{"compound": "tetragonal MgZnSe2", "space_group": "No. 115", "system": "substitutional phosphorus impurity at the zinc site, an ordered alloy, in the growth that favours it most, with chemical potentials relative to the elements of 0 eV for P and -1.31 eV for Zn", "method": "r2SCAN+rVV10 with HSE06 band edges", "remark": "an unsure finite-size correction; not checked against measurements", "formation energy E_f of the defect with charge +3 for a Fermi level at the top of the valence band [eV]": -0.06, "formation energy E_f of the defect with charge -3 for a Fermi level at the top of the valence band [eV]": 10.88}